Cu2HgSnS4 in I-42m, neutral Sn vacancy, Sn-rich / DFT (r2SCAN) / unrelaxed defect formation energy: 4.03 eV / change in net magnetisation: 0.0 μ_B